First-principles data

unsupported 6-cation-layer (111) slab cleaved from ferroelectric o-ZrO2 (Pca21), polar axis c, with 1 × (OH⁻ added on the positive face and H⁺ added on the negative face), doped with 2 N for O and 1 O vacancy per 46 Å² cell, dopants in the outermost cation layer at the polarization's positive face
functional: r2SCAN on r2SCAN+rVV10 geometries
remark: not checked against measurements; includes a lasting rearrangement of the host
N dopant formation energy with NH3 as the source and H2O as the sink: 2.094 eV per N

unsupported 6-cation-layer (001) slab cleaved from ferroelectric o-HfO2 (Pca21), polar axis c, 1×2 cell, with 2 × (OH⁻ added on the positive face and H⁺ added on the negative face), doped with 2 N for O and 1 O vacancy per 52 Å² cell, dopants in the middle layers
functional: r2SCAN+rVV10
remark: not checked against measurements; the doped film is only metastable; includes a rearrangement of a face
N dopant formation energy with NH3 as the source and H2O as the sink: 3.084 eV per N

unsupported ultrathin film of alpha-phase Al2O3 (corundum, R-3c) consisting of 7 cation layers parallel to (0001), indexed on a 4.8 × 4.8 × 13.0 Å cell, 2×2 cell, bare, doped with 2 N for O and 1 O vacancy per 78 Å² cell, dopants in the second cation layer
functional: PBEsol on r2SCAN+rVV10 geometries
remark: not checked against measurements; includes a move of the O vacancy to the surface
N dopant formation energy with NH3 as the source and H2O as the sink: 3.410 eV per N
vacuum-level offset of the doped film minus that of the undoped film (dopant-side face relative to the opposite face): 0.86 eV